First-principles data

Compound, Symmetry, System, Functional, Result
Y7Al8ThO24, "Pm, no. 6", -, r2SCAN meta-GGA, E_form -3.57 eV/atom
ordered Hf0.5Zr0.5I4, "P-1, no. 2", -, r2SCAN meta-GGA, compression modulus 6 GPa
LaAgTe2, "P2_1/c, no. 14", -, HSE06 hybrid DFT, calculated band-gap energy 1.27 eV
KIr2Si2, "I4/mmm, no. 139", -, r2SCAN meta-GGA, E_form -0.56 eV/atom
W3Mo3Al2, R32, -, r2SCAN meta-GGA, compression modulus 251 GPa
Nb18O19, P4/mmm, -, r²SCANh, mean atomic volume 12.2 A^3/atom
LiAl3SiB2O10, "Pc, no. 7", -, r2SCAN meta-GGA, rigidity modulus 165 GPa; tensile modulus 400 GPa
CdInBr3, "Cmcm, no. 63", -, "the study of doping limits (r²SCAN+rVV10, against HSE06's band edges)", n-type Fermi-level limit below EC 1.30 eV
Cs6C32Te9, "Pmm2, no. 25", -, r²SCAN+rVV10, net spin moment 0.00 Bohr magnetons per atom
KSc3O5 (100) surface, "C2/m, no. 12", -, r²SCAN+rVV10, ionization energy 4.94 eV
NaLiHgSiS4, "I-4, no. 82", -, r²SCAN+rVV10, mean atomic volume 21.8 A^3/atom
HfNi4Si2, P42/mnm, -, r2SCAN meta-GGA, rigidity modulus 90 GPa; tensile modulus 235 GPa
beryllium carbonate, "P4_122, no. 91", -, r²SCAN+rVV10, mean atomic volume 10.0 A^3/atom
V5O6, "C2/c, no. 15", -, HSE06 hybrid DFT, net spin moment 0.00 Bohr magnetons per atom
Sc17HfZr7Al15C32, "Cm, no. 8", -, r2SCAN meta-GGA, net spin moment 0.00 Bohr magnetons per atom
NiHfO3, "R3c, no. 161", "ion: O, by: vacancy, directions: 3", a learned potential (on structures that it relaxed and DFT didn't), "activation energy for oxygen migration in all three dimensions by the vacancy mechanism, from a machine-learned interatomic potential 1.06 eV"